Simulation summary

a free-standing (-111) film of 5 cation layers cut from monoclinic (P21/c) HfO2, with 1 × (O replaced by 2 F) on each face per 44 Å² cell
functional: r²SCAN+rVV10
remark: not checked against measurements
Δd_1,2/d_bulk (cation layers counted from the surface, average of both surfaces): -0.5 %
Δd_2,3/d_bulk (cation layers counted from the surface, average of both surfaces): 0.0 %

slab model of the monoclinic Hf₀.₅Zr₀.₅O₂ (100) surface (P21/c, free-standing, 6 cation layers), hafnium planes alternating with zirconium planes, each surface having 1 oxygen atom(s) per 27 Å² cell replaced with 2 fluorine atoms apiece
functional: r²SCAN+rVV10
remark: not checked against measurements
bulk-referenced out-of-plane strain between cation planes 1 and 2 (labeled from the higher-vacuum-level side): 1.4 %
bulk-referenced out-of-plane strain between cation planes 2 and 3 (labeled from the higher-vacuum-level side): 0.2 %
bulk-referenced out-of-plane strain between cation planes 3 and 4 (labeled from the higher-vacuum-level side): 0.0 %
bulk-referenced out-of-plane strain between cation planes 4 and 5 (labeled from the higher-vacuum-level side): 0.1 %
bulk-referenced out-of-plane strain between cation planes 5 and 6 (labeled from the higher-vacuum-level side): 1.0 %